Calculations on KNa2YBrCl5 (space group P1) with vdW-DF-C09 (remark: doubtful) yield a conduction-band effective mass of 4.55 m₀.